DFT results

LDA gives a film with its surfaces parallel to the (001) planes of HfSi (about 8 Å thick, with platinum in place of the outermost hafnium) an E_vac − EF of 5.0 eV.
PBEsol gives a (110) film of TaCuZn2 (about 8 Å thick, with Ni for the outermost Cu) an E_vac − EF of 4.4 eV.